Calculated properties

Within transition-state theory on rev-vdW-DF2//r2SCAN+rVV10 (no better than guessing on published processes), the initial uptake of MoCl5 after the inhibitor 3-hexyne (100 Pa; a full layer wherever it stays) on bare Mo(110) versus amorphous Si₃N₄ with 4.3 NH₂ and 4.3 NH per nm² (gas-phase precursor at a pressure of 10 Pa) (remark: this method missed its lab check on sticking probabilities; first steps on ideal surfaces, not a film's selectivity; one patch of a glass that a learned potential made; the limits are for a further step that takes 1 s or no time; the slab has a lower form; this approach missed its lab check on selectivity; uptake on Mo(110) is rough; uptake on Si3N4 may be too high) is found to have a log10 uptake-rate ratio, Mo(110) over Si₃N₄, at 250 °C (lower bound) of -3.0, a log10 uptake-rate ratio, Mo(110) over Si₃N₄, at 400 °C (lower bound) of -5.8, a log10 uptake-rate ratio, Mo(110) over Si₃N₄, at 550 °C (lower bound) of -8.1, a maximum log10 ratio of uptake rates, Mo(110) over Si₃N₄, at 250 °C (upper bound) of -0.1, a maximum log10 ratio of uptake rates, Mo(110) over Si₃N₄, at 400 °C (upper bound) of -0.3 and a maximum log10 ratio of uptake rates, Mo(110) over Si₃N₄, at 550 °C (upper bound) of -0.1.